Calculated properties

r²SCAN+rVV10 run on monoclinic KInS₂ [C2/c, monoclinic] finished: K 3p electron count per atom (filled states) = 6.0, potassium 3p band centre (filled states only, valence band top at zero) = -12.69 eV, In 5s electron count per atom (filled states) = 0.9, indium 5s band centre (filled states only, valence band top at zero) = -5.76 eV, In 5p electron count per atom (filled states) = 1.6, S 3p electron count per atom (filled states) = 4.9
r²SCAN run on tetragonal Mg₈Ag [I4/mmm, tetragonal] finished: Ag 4d electron count per atom (filled states) = 9.9, barycentre of the filled part of the Ag 4d band referenced to the Fermi energy = -5.28 eV
r²SCAN run on orthorhombic Co₃Ga [Pmmn, orthorhombic] finished: Co 3d electron count per atom (filled states) = 7.8, barycentre of the filled part of the Co 3d band referenced to the Fermi energy = -2.72 eV, Ga 4s electron count per atom (filled states) = 1.3, barycentre of the filled part of the Ga 4s band referenced to the Fermi energy = -7.99 eV, Ga 4p electron count per atom (filled states) = 2.8, barycentre of the filled part of the Ga 4p band referenced to the Fermi energy = -4.29 eV
r²SCAN+U run on tetragonal RbK₄Np₃O₁₂ [I4/mmm, tetragonal] finished: Np 5f electron count per atom (filled states) = 3.6, neptunium 5f band centre (filled states only, valence band top at zero) = -1.61 eV, O 2p electron count per atom (filled states) = 4.6, oxygen 2p band centre (filled states only, valence band top at zero) = -2.12 eV
r²SCAN run on Sm2Co5B2 [Cmcm] finished: Sm 5d electron count per atom (filled states) = 2.5, barycentre of the filled part of the Sm 5d band referenced to the Fermi energy = -2.42 eV, Co 3d electron count per atom (filled states) = 7.8, barycentre of the filled part of the Co 3d band referenced to the Fermi energy = -1.96 eV, B 2p electron count per atom (filled states) = 2.6, barycentre of the filled part of the B 2p band referenced to the Fermi energy = -3.82 eV
r²SCAN run on tetragonal AgMgAsO₄ [I4̄, tetragonal] finished: O 2p electron count per atom (filled states) = 5.1, oxygen 2p band centre (filled states only, valence band top at zero) = -3.24 eV
r²SCAN run on orthorhombic CaMgPt₂ [Pmmm, orthorhombic] finished: Pt 5d electron count per atom (filled states) = 9.4, barycentre of the filled part of the Pt 5d band referenced to the Fermi energy = -2.90 eV
r²SCAN+rVV10 run on monoclinic C₈H₁₅F₃N₄O₄ [P2₁, monoclinic] finished: N 2p electron count per atom (filled states) = 4.0, nitrogen 2p band centre (filled states only, valence band top at zero) = -5.36 eV, F 2p electron count per atom (filled states) = 5.1, fluorine 2p band centre (filled states only, valence band top at zero) = -5.47 eV
r²SCAN run on rhombohedral Y₄NiRh₂ [R3̄m, rhombohedral] finished: Y 4d electron count per atom (filled states) = 2.0, barycentre of the filled part of the Y 4d band referenced to the Fermi energy = -2.12 eV, Ni 3d electron count per atom (filled states) = 8.9, barycentre of the filled part of the Ni 3d band referenced to the Fermi energy = -1.76 eV, Rh 4d electron count per atom (filled states) = 8.4, barycentre of the filled part of the Rh 4d band referenced to the Fermi energy = -2.62 eV
r²SCAN run on Y4ZnSn3 [Pmm2] finished: Y 4d electron count per atom (filled states) = 2.1, barycentre of the filled part of the Y 4d band referenced to the Fermi energy = -1.69 eV, Zn 3d electron count per atom (filled states) = 9.9, barycentre of the filled part of the Zn 3d band referenced to the Fermi energy = -7.09 eV, Sn 5s electron count per atom (filled states) = 1.3, barycentre of the filled part of the Sn 5s band referenced to the Fermi energy = -7.65 eV
r²SCAN run on ZrNbNiP [P21/m] finished: Zr 4d electron count per atom (filled states) = 3.2, barycentre of the filled part of the Zr 4d band referenced to the Fermi energy = -2.24 eV, Nb 4d electron count per atom (filled states) = 4.3, barycentre of the filled part of the Nb 4d band referenced to the Fermi energy = -2.30 eV, Ni 3d electron count per atom (filled states) = 8.7, barycentre of the filled part of the Ni 3d band referenced to the Fermi energy = -2.48 eV
r²SCAN+rVV10 run on monoclinic MgHF₃ [P2₁/m, monoclinic] finished: H 1s electron count per atom (filled states) = 0.3, hydrogen 1s band centre (filled states only, valence band top at zero) = -5.55 eV, F 2p electron count per atom (filled states) = 5.8, fluorine 2p band centre (filled states only, valence band top at zero) = -1.60 eV
r²SCAN+rVV10 run on monoclinic CsYFeS₃ [P2₁/m, monoclinic] finished: Cs 5p electron count per atom (filled states) = 6.0, cesium 5p band centre (filled states only, valence band top at zero) = -8.98 eV, Y 4d electron count per atom (filled states) = 1.8, Fe 3d electron count per atom (filled states) = 6.5, iron 3d band centre (filled states only, valence band top at zero) = -3.39 eV, S 3p electron count per atom (filled states) = 4.9
r²SCAN run on La3Co3Ag [P63/m] finished: Ag 4d electron count per atom (filled states) = 9.8, barycentre of the filled part of the Ag 4d band referenced to the Fermi energy = -5.04 eV
r²SCAN+U run on orthorhombic KGdNiO₃ [Cmcm, orthorhombic] finished: Ni 3d electron count per atom (filled states) = 8.2, nickel 3d band centre (filled states only, valence band top at zero) = -3.60 eV, O 2p electron count per atom (filled states) = 5.0, oxygen 2p band centre (filled states only, valence band top at zero) = -2.18 eV
r²SCAN run on tetragonal MgTi₂Pt₂CuZn₂ [P4̄m2, tetragonal] finished: Zn 3d electron count per atom (filled states) = 10, barycentre of the filled part of the Zn 3d band referenced to the Fermi energy = -7.27 eV
r²SCAN run on orthorhombic La₅IrGe₂ [Pbam, orthorhombic] finished: Ge 4s electron count per atom (filled states) = 1.4, barycentre of the filled part of the Ge 4s band referenced to the Fermi energy = -7.73 eV, Ge 4p electron count per atom (filled states) = 3.1, barycentre of the filled part of the Ge 4p band referenced to the Fermi energy = -1.54 eV
r²SCAN+U run on NaFe2Mo2O8(OH)·H2O [Cm] finished: Fe 3d electron count per atom (filled states) = 6.1, iron 3d band centre (filled states only, valence band top at zero) = -3.36 eV, Mo 4d electron count per atom (filled states) = 3.4, molybdenum 4d band centre (filled states only, valence band top at zero) = -5.63 eV, O 2p electron count per atom (filled states) = 4.9, oxygen 2p band centre (filled states only, valence band top at zero) = -4.27 eV
r²SCAN run on ZnBeF4 [I-4] finished: Zn 3d electron count per atom (filled states) = 10, zinc 3d band centre (filled states only, valence band top at zero) = -2.21 eV, F 2p electron count per atom (filled states) = 5.7, fluorine 2p band centre (filled states only, valence band top at zero) = -1.93 eV
r²SCAN run on Pd2AgZn9 [P4/mmm] finished: Pd 4d electron count per atom (filled states) = 9.6, barycentre of the filled part of the Pd 4d band referenced to the Fermi energy = -3.65 eV, Ag 4d electron count per atom (filled states) = 9.8, barycentre of the filled part of the Ag 4d band referenced to the Fermi energy = -5.77 eV, Zn 3d electron count per atom (filled states) = 10, barycentre of the filled part of the Zn 3d band referenced to the Fermi energy = -7.91 eV
r²SCAN+rVV10 run on rhombohedral V₃WTe₇Se [R3m, rhombohedral] finished: V 3d electron count per atom (filled states) = 3.9, barycentre of the filled part of the V 3d band referenced to the Fermi energy = -1.84 eV, W 5d electron count per atom (filled states) = 5.2, barycentre of the filled part of the W 5d band referenced to the Fermi energy = -2.41 eV, Te 5s electron count per atom (filled states) = 1.8, barycentre of the filled part of the Te 5s band referenced to the Fermi energy = -11.32 eV
r²SCAN run on orthorhombic LaZnGa₂ [Pnma, orthorhombic] finished: Ga 4s electron count per atom (filled states) = 1.1, barycentre of the filled part of the Ga 4s band referenced to the Fermi energy = -6.54 eV, Ga 4p electron count per atom (filled states) = 2.5, barycentre of the filled part of the Ga 4p band referenced to the Fermi energy = -2.49 eV
r²SCAN run on orthorhombic Mg₁₄NbGa [Amm2, orthorhombic] finished: Nb 4d electron count per atom (filled states) = 5.0, barycentre of the filled part of the Nb 4d band referenced to the Fermi energy = -1.42 eV, Ga 4s electron count per atom (filled states) = 1.6, barycentre of the filled part of the Ga 4s band referenced to the Fermi energy = -6.27 eV, Ga 4p electron count per atom (filled states) = 3.4, barycentre of the filled part of the Ga 4p band referenced to the Fermi energy = -2.58 eV
r²SCAN run on Ti10Sn6Si [P-31m] finished: Ti 3d electron count per atom (filled states) = 3.0, barycentre of the filled part of the Ti 3d band referenced to the Fermi energy = -1.41 eV, Sn 5s electron count per atom (filled states) = 1.4, barycentre of the filled part of the Sn 5s band referenced to the Fermi energy = -7.97 eV, Sn 5p electron count per atom (filled states) = 3.1, barycentre of the filled part of the Sn 5p band referenced to the Fermi energy = -2.91 eV